Q: What does r²SCAN+rVV10 give for an F atom (bonded to W, and to W of the surface; one of 3 alike) of intact adsorbed WF6 on bare W(110) (coverage 0.88 per nm²) (remark: at best metastable, as a reacted form is lower)?
A: The F–W bond length is 2.05 angstrom, the d(F–W_surf) is 2.11 angstrom and the Δz above the uppermost heavy atom of the adsorbate-free surface is 2.1 angstrom.

Q: What does r²SCAN+rVV10 give for an F atom (in F5W; bonded to W) of the adsorbed product of the step O-H* + WF6 → O-WF5* + HF on Ge(100)-(2×1), with one OH and one H on each dimer, and every OH on the same side of the row (coverage 0.78 per nm²) (remark: the product may have lower forms)?
A: The F–W bond length is 1.87 angstrom and the Δz above the uppermost heavy atom of the adsorbate-free surface is 1.9 angstrom.